{"compound": "individual Ir atom on the (100) surface of Ta", "method": "r2SCAN+rVV10", "distance to the nearest Ta atom (at its lowest site) [Å]": 2.60, "height above the clean surface's outermost atom (at its lowest site) [Å]": 1.45, "Bader charge (at its lowest site) [e]": -1.41, "magnitude of its Hirshfeld spin moment (at its lowest site) [μB]": 0.00}
{"compound": "single rhodium adatom on the clean tantalum-terminated (0001) surface of θ-TaN", "method": "rev-vdW-DF2", "distance to the nearest Ta atom (at its lowest site) [Å]": 2.52, "height above the clean surface's outermost atom (at its lowest site) [Å]": 1.88, "Bader charge (at its lowest site) [e]": -0.84, "magnitude of its Hirshfeld spin moment (at its lowest site) [μB]": 0.00}